Computed values

hydrogen-passivated silicon (110) surface outside the reaction site, reaction Si4H10(g) → Si2H5* + Si2H5* (dissociative adsorption) at two bonded surface atoms (bare Si and bare Si), 1.25 nm² cell by r²SCAN+rVV10 (remark: not checked against measurements) -> ΔE_ads before reaction (negative if bound) -0.71 eV, energy of the product relative to the separated reactants -2.59 eV